Computed values

Task: estimate the r2SCAN meta-GGA result for rhombohedral Cr2Co2Rh2Ga7 (No. 166).
Answer: largest atomic moment 2.98 μB, magnetisation 0.00 T, size of the spin polarisation at Fermi level 0.00 % and lead of parallel spins over the best other order -11 meV per magnetic atom

Q: What does r²SCAN+U give for Cs3MnO3 (P-1)?
A: The largest atomic moment is 3.14 μB, the magnetisation is 0.00 T and the lead of parallel spins over the best other order is -27 meV per magnetic atom.